Simulation summary

| crystal | symmetry | case | method | remark | net spin within the atom's Voronoi cell [electrons] |
|---|---|---|---|---|---|
| diamond cubic Si | Fd-3m | Zn on Si's site, charge 0, spin 1, about C3v symmetry, nucleus: Si with 4 Si at 2.34 to 2.36 Å, 3.81 Å from the atom with the most spin, mean of 3 alike | DD-PBE0 on HSE06 geometries | the ground state is unsure; sensitive to the k-mesh | 0.017 |
| 4H-SiC | P63mc | F on C's site next to a vacancy of C, 4H polytype, charge 0, spin 1/2, on the quasi-cubic site of C and the quasi-cubic site of C, about C1 symmetry, nucleus: Si with 3 C at 1.83 to 1.86 Å, with the most spin | PBEsol on HSE06 geometries | - | 0.363 |
| beta-Si3N4 | P63/m | Mg on Si's site next to O on N's site, charge +1, spin 1, on the N site with 3 Si at a mean 1.74 Å, about C1 symmetry, nucleus: Si with 4 N at 1.72 to 1.74 Å, 4.11 Å from the atom with the most spin, mean of 2 alike | r2SCAN on HSE06 geometries | - | -0.002 |
| monoclinic hafnium oxide | - | C substituting for O, charge +3, spin 1/2, on the O site with 3 Hf at a mean 2.08 Å, about C1 symmetry, nucleus: C with 2 O at 1.38 to 1.40 Å and 3 Hf at 2.31 to 2.63 Å, part of the defect and with the most spin | r2SCAN on HSE06 geometries | - | 0.542 |